First-principles data

AlF on Mo(110) / optB88-vdW//rev-vdW-DF2 (remark: the same calculation in rev-vdW-DF2 missed its lab check on binding energies) / harmonic Gibbs free energy of adsorption at 10 Pa and 200 °C: -1.35 eV / harmonic Gibbs free energy of adsorption at 10 Pa and 300 °C: -1.12 eV / harmonic Gibbs free energy of adsorption at 10 Pa and 400 °C: -0.90 eV
Ru(dmbd)(CO)3 adsorbed on Ru(10-11), dmbd: 2,3-dimethylbutadiene / optB88-vdW//rev-vdW-DF2 (remark: the same calculation in rev-vdW-DF2 missed its lab check on binding energies; some starts fell apart, so it may be short-lived) / harmonic Gibbs free energy of adsorption at 10 Pa and 200 °C: -2.65 eV / harmonic Gibbs free energy of adsorption at 10 Pa and 300 °C: -2.32 eV / harmonic Gibbs free energy of adsorption at 10 Pa and 400 °C: -1.98 eV